Simulation summary

crystal, system, functional, remark, result
unsupported (101) nanosheet comprising 6 cationic layers of t-Hf0.5Zr0.5O2 (P42/nmc), "indexed on a 3.6 × 3.6 × 5.2 Å cell, Hf and Zr in alternate planes, bare, doped with 2 Y for Hf and 1 O vacancy per 45 Å² cell, dopants in the middle layers", one-shot HSE06 on r2SCAN+rVV10 orbitals and geometries, not checked against measurements; the doped film is only metastable, solution energy relative to bixbyite Y2O3 and monoclinic HfO2 -0.228 eV per Y
unsupported (-111) nanosheet comprising 6 cationic layers of m-ZrO2 (P21/c), "2 Zr of the outermost cation layer replaced by Y, with 1 O vacancy, per 44 Å² cell, no adsorbates", one-shot HSE06 on r2SCAN+rVV10 orbitals and geometries, not checked against measurements, solution energy relative to bixbyite Y2O3 and monoclinic ZrO2 -0.299 eV per Y
"freestanding (001)-oriented HfO2 thin film 6 cation layers thick, cut from the ferroelectric orthorhombic Pca2_1 phase", "polar axis c, 1×2 cell, with 2 × (OH⁻ added on the positive face and H⁺ added on the negative face), doped with 1 Y for Hf and 1 interstitial H per 52 Å² cell, dopants in the outermost cation layer at the polarization's negative face", one-shot HSE06 on r2SCAN+rVV10 orbitals and geometries, not checked against measurements, solution energy (taking up bixbyite Y2O3 and H2O and giving off monoclinic HfO2) -1.586 eV per Y
unsupported (10-10) slab of corundum-type α-Al2O3 (space group R-3c) containing 8 cation layers, "indexed on a 4.8 × 4.8 × 13.0 Å cell, 2×1 cell, bare, doped with 1 Y for Al per 123 Å² cell, dopants in the middle layers", PBEsol on r2SCAN+rVV10 geometries, not checked against measurements, solution energy (taking up bixbyite Y2O3 and giving off corundum) 1.492 eV per Y; magnitude of the dopant-induced change in the vacuum potential step across the slab 0.03 eV